Calculated properties

* ScCdInO4 (space group R3m), -1% biaxial strain in the (11-20) plane: PET-OMAD-S (machine-learned potential) volume 13.6 Å³ per atom
* La2CdSiO6 (space group P4/mmm): PET-OMat-S (machine-learned potential) volume 12.9 Å³ per atom
* ordered Ge0.5Si0.5C (space group P63mc): PBEsol volume 11.1 Å³ per atom
* ZrSi3O8 (space group P2/m): PBE volume 9.2 Å³ per atom
* ordered Mg0.5Zn0.5Se (space group P3m1), P3m1 configuration, 12% heteroatomic pairs: LDA volume 23.5 Å³ per atom
* ordered Sn0.5Ge1.5Pb (space group I-4m2): PBEsol volume 30.6 Å³ per atom
* beta-Ge3N4, P63/m symmetry prior to optimization: PBE volume 12.9 Å³ per atom
* Al2S3 (space group Cc): PBE+D3(BJ) volume 20.7 Å³ per atom